Within transition-state theory on HSE06-D3(BJ)//r2SCAN+rVV10 with a ωB97M-V cluster correction, the etch step H2O2(g) → H2O (near the surface, with no covalent bond to it) + O (on the site's own Si and its neighbour Ge), with the surface's Si-Ge (the named bond) parted (the first reaction of H2O2 near the Si-Ge dimer bond of (*Ge)(*GeH)(*Si)SiH) on Si0.5Ge0.5(100)-(2×1), with one H on each dimer atom (at a site where one Si atom starts bonded to H at 1.49, Si at 2.36, Ge at 2.40, Ge at 2.45 Å, 1.22 nm² cell) (remark: r2SCAN+rVV10 missed its lab check on barriers; another bond may react more easily; one random arrangement of the alloy) is found to have a log10 of the pseudo-first-order rate constant in s⁻¹ per free site, from the gas at 1 Torr and 25 °C of -16.2, a log10 of the pseudo-first-order rate constant in s⁻¹ per free site, from the gas at 1 Torr and 250 °C of -8.2, a log10 of the pseudo-first-order rate constant in s⁻¹ per free site, from the gas at 1 Torr and 600 °C of -3.7, a log10 k (k in s⁻¹) at 25 °C, starting from the adsorbed state of -9.8 and a log10 k (k in s⁻¹) at 250 °C, starting from the adsorbed state of -0.5.
The etch step (*Si)2(*SiH)SiCl + HCl(g) → (*Si)(*SiH)SiCl2 + *SiH (HCl breaking the Si-Si back bond) on silicon (100)-(2×1) with a single hydrogen on each dimer atom (1.18 nm² slab cell) was studied in transition-state theory on r2SCAN+rVV10 (remark: this method missed its lab check on barriers; other bonds change too), where its log10 of the pseudo-first-order rate constant in s⁻¹ per free site, from the gas at 1 Torr and 25 °C equals -19.3, its log10 of the pseudo-first-order rate constant in s⁻¹ per free site, from the gas at 1 Torr and 250 °C equals -9.8, its log10 of the pseudo-first-order rate constant in s⁻¹ per free site, from the gas at 1 Torr and 600 °C equals -4.6, its log10 k (k in s⁻¹) at 25 °C, starting from the adsorbed state equals -12.6 and its log10 k (k in s⁻¹) at 250 °C, starting from the adsorbed state equals -2.1.
Within transition-state theory on rev-vdW-DF2//r2SCAN+rVV10, the etch step (*O)2SiF2 + FNO(g) → (*O)SiF3 + *ONO (FNO breaking the Si-O back bond; once the site has reacted with 1 HF) on hydroxylated α-cristobalite SiO2(101) (4.9 OH/nm², single silanols) (A_cell = 1.63 nm²) (remark: r2SCAN+rVV10 missed its lab check on barriers; a lower path may exist) is found to have a common logarithm of the rate in s⁻¹ per empty site for crossing the barrier from the gas at 1 Torr and 25 °C of -2.9, a common logarithm of the rate in s⁻¹ per empty site for crossing the barrier from the gas at 1 Torr and 250 °C of -1.2, a common logarithm of the rate in s⁻¹ per empty site for crossing the barrier from the gas at 1 Torr and 600 °C of 0.0, a log₁₀ of the surface reaction rate constant k (s⁻¹) from the adsorbed state at 25 °C of 0.4, a log₁₀ of the surface reaction rate constant k (s⁻¹) from the adsorbed state at 250 °C of 5.2 and a log₁₀ of the surface reaction rate constant k (s⁻¹) from the adsorbed state at 600 °C of 7.7.
Within transition-state theory on rev-vdW-DF2//r2SCAN+rVV10, the reaction SiF4(g) → SiF3* + F* (dissociative adsorption; SiF3 goes to the C atom and F to the Si atom) at an atom of a step's edge and a top atom bonded to it (bare C and bare Si) on 4H-polytype SiC, (0001) surface with bilayer steps, remaining dangling bonds terminated by H (in-plane supercell area 2.62 nm²) (remark: r2SCAN+rVV10 missed its lab check on barriers) is found to have a lg(r/s⁻¹) per free surface site, gas → TS, 1 Torr, 1100 °C of 2.3, a lg(r/s⁻¹) per free surface site, gas → TS, 1 Torr, 1350 °C of 2.4 and a lg(r/s⁻¹) per free surface site, gas → TS, 1 Torr, 1600 °C of 2.4.
Within transition-state theory on ωB97M-V//r2SCAN+rVV10, the reaction N-H* + SiH2Cl2 → N-SiH2Cl* + HCl (first ligand exchange) on β-Si3N4 (0001) surface with NH2 and NH densities of 6.0 and 6.0 nm⁻², respectively (in-plane supercell area 1.50 nm²) (remark: r2SCAN+rVV10 missed its lab check on barriers; the products lie above the transition state; the saddle may be that of another motion) is found to have a lg(r/s⁻¹) per free surface site, gas → TS, 1 Torr, 100 °C of 1.3, a lg(r/s⁻¹) per free surface site, gas → TS, 1 Torr, 200 °C of 1.0, a lg(r/s⁻¹) per free surface site, gas → TS, 1 Torr, 300 °C of 0.8, a lg(r/s⁻¹) per free surface site, gas → TS, 1 Torr, 400 °C of 0.7, a log10 k (s⁻¹) for barrier crossing from the adsorbed state, 100 °C of 7.7 and a log10 k (s⁻¹) for barrier crossing from the adsorbed state, 200 °C of 8.7.
Within transition-state theory on RPBE//r2SCAN+rVV10, the etch step Cl2(g) → Cl (on its neighbour Ge) + Cl (on the site's own Ge), with the surface's Ge-Ge (the named bond) parted (the first reaction of Cl2 near the Ge-Ge back bond of (*Ge)2GeCl2; once the site has reacted with 1 Cl2) on germanium (100)-(2×1) with a single chlorine on each dimer atom (1.28 nm² slab cell) (remark: r2SCAN+rVV10 missed its lab check on barriers; another bond may react more easily; includes the strain of a crowded layer) is found to have a log10 of the pseudo-first-order rate constant in s⁻¹ per free site, from the gas at 1 Torr and 25 °C of -14.9, a log10 of the pseudo-first-order rate constant in s⁻¹ per free site, from the gas at 1 Torr and 250 °C of -7.3 and a log10 of the pseudo-first-order rate constant in s⁻¹ per free site, from the gas at 1 Torr and 600 °C of -3.2.
The reaction H2O → OH* + H* (dissociative adsorption) on ruthenium (0001) surface with a quarter monolayer of oxygen adsorbed at hcp sites in a (2×2) pattern (in-plane supercell area 1.01 nm²) was studied in transition-state theory on r2SCAN+rVV10 (remark: this method missed its lab check on barriers), where its lg(r/s⁻¹) per free surface site, gas → TS, 1 Torr, 300 °C equals 4.7, its lg(r/s⁻¹) per free surface site, gas → TS, 1 Torr, 400 °C equals 4.4, its log10 k (s⁻¹) for barrier crossing from the adsorbed state, 100 °C equals 3.6, its log10 k (s⁻¹) for barrier crossing from the adsorbed state, 200 °C equals 5.5, its log10 k (s⁻¹) for barrier crossing from the adsorbed state, 300 °C equals 6.8 and its log10 k (s⁻¹) for barrier crossing from the adsorbed state, 400 °C equals 7.7.
Within transition-state theory on HSE06-D3(BJ)//r2SCAN+rVV10, the ligand transfer F* + AlCl(CH3)2 → Cl* + AlF(CH3)2, which hands Cl to a top Al atom (originally bonded to 3 O and 3 F) on fluorinated α-Al2O3(0001), with 15.3 F per nm² (1.37 nm² cell) (remark: r2SCAN+rVV10 missed its lab check on barriers; a surface atom is also pulled from its site; the products lie above the transition state) is found to have a log10 of the pseudo-first-order rate constant in s⁻¹ per free site, from the gas at 1 Torr and 150 °C of -12.4, a log10 of the pseudo-first-order rate constant in s⁻¹ per free site, from the gas at 1 Torr and 250 °C of -9.9, a log10 of the pseudo-first-order rate constant in s⁻¹ per free site, from the gas at 1 Torr and 350 °C of -8.2, a log10 k (k in s⁻¹) at 150 °C, starting from the adsorbed state of -5.8, a log10 k (k in s⁻¹) at 250 °C, starting from the adsorbed state of -2.4 and a log10 k (k in s⁻¹) at 350 °C, starting from the adsorbed state of 0.0.
The ligand transfer F* + AlCl(CH3)2 → CH3* + AlFCl(CH3), which hands CH3 to a top Hf atom (originally bonded to 5 F and 3 O) on fluorinated m-HfO2(-111) with 18.3 F/nm² (1.31 nm² slab cell) was studied in transition-state theory on rev-vdW-DF2//r2SCAN+rVV10 (remark: r2SCAN+rVV10 missed its lab check on barriers; a higher saddle may lie on the way; other bonds change too; the barrier may be largely the molecule's release from another site; the products lie above the transition state; the starting site has a lower form; the surface is metastable, as it has a lower form), where its log10 of the pseudo-first-order rate constant in s⁻¹ per free site, from the gas at 1 Torr and 150 °C equals -1.0, its log10 of the pseudo-first-order rate constant in s⁻¹ per free site, from the gas at 1 Torr and 250 °C equals -1.0, its log10 of the pseudo-first-order rate constant in s⁻¹ per free site, from the gas at 1 Torr and 350 °C equals -0.9, its log10 k (k in s⁻¹) at 150 °C, starting from the adsorbed state equals -0.8, its log10 k (k in s⁻¹) at 250 °C, starting from the adsorbed state equals 1.7 and its log10 k (k in s⁻¹) at 350 °C, starting from the adsorbed state equals 3.3.